First-principles data

orthorhombic SnGeSe2 in Pmc21, ultrathin sheet, 3-layer-thick film / LDA (remark: doubtful) / ionization potential (IP) 5.00 eV
fluorite CdF2 in Fm-3m, (110) surface, 9.7 Å film / HSE06@PBE / ionization potential (IP) 9.07 eV; vs experiment: CdF2 (Fm-3m): ionisation energy = 11.7 eV (photoemission threshold, Ar-sputtered and annealed surface, UPS)
(11-20) 2H-SiGe surface, 5.9 Å thick hydrogen-passivated film / PBE / ionization potential (IP) 5.11 eV
scheelite-type YAsO4 in I41/a, (001) surface, 5.6 Å film / PBEsol / ionization potential (IP) 7.42 eV
(100) orthorhombic Ga2AlP3 surface in Cmc21, t_film = 11.6 Å / rSCAN / ionization potential (IP) 5.88 eV
(100) monoclinic TiZrO4 surface in C2/m, t_film = 15.4 Å / PBE / ionization potential (IP) 6.00 eV
GaAlNAs in P3m1, (11-20) surface, 3.5 Å film / PBEsol / ionization potential (IP) 5.39 eV
GeTe, slab model of the (100) surface, approximately 12 Å thick / PBEsol / ionization potential (IP) 4.15 eV
monoclinic PtSnS4 in P2/m, ultrathin sheet, 2-layer-thick film / LDA / ionization potential (IP) 6.12 eV
rock-salt RbF in Fm-3m, (001) surface, 23.0 Å film / PBE / ionization potential (IP) 5.68 eV
Pt2SnS2Se4, ultrathin sheet / LDA / ionization potential (IP) 6.14 eV
(010) orthorhombic ZnHgCdS3 surface in Imm2, t_film = 4.0 Å / PBE+D3(BJ) / ionization potential (IP) 5.58 eV
(010) orthorhombic GaAl2P2As surface in Imm2, t_film = 3.9 Å / RPBE+D3 / ionization potential (IP) 5.39 eV
(10-10) cinnabar-type CdTe surface, t_film = 9.3 Å / PBE / ionization potential (IP) 5.06 eV; vs experiment: CdTe (F-43m): ionisation energy = 5.7 eV
trigonal WSSe in P-3m1, ultrathin sheet, 3-layer-thick film / HSE06@PBE (remark: doubtful) / ionization potential (IP) 5.38 eV
(111) vacancy-ordered double perovskite SnCs2Cl6 surface, t_film = 17.9 Å / PBE+D3 / ionization potential (IP) 6.69 eV
rhombohedral Sb2S3 in R-3m, ultrathin sheet, 1L / rev-vdW-DF2 / ionization potential (IP) 6.06 eV
(11-20) rhombohedral SnMgCS surface in R3m, t_film = 3.8 Å / LDA / ionization potential (IP) 5.40 eV
2H-SiC in P63mc, (10-10) surface, 5.4 Å film, hydrogen-capped / PBE+rVV10L / ionization potential (IP) 5.08 eV
(100) t-ZrO2 surface, t_film = 3.6 Å / HSEsol / ionization potential (IP) 7.20 eV
SnSiS2Se2, sheet / HSE06 (remark: doubtful) / ionization potential (IP) 6.28 eV
(11-20) rhombohedral BiSb3 surface in R3m, t_film = 8.8 Å / PBE+D3 / ionization potential (IP) 4.10 eV
(110) rock-salt MgO surface, t_film = 10.4 Å / PBEsol / ionization potential (IP) 4.67 eV; vs experiment: MgO (Fm-3m): ionisation energy = 9.1 eV (UPS)
GaAl3PAs3 in Cm, (010) surface, 4.0 Å film / PBE / ionization potential (IP) 5.62 eV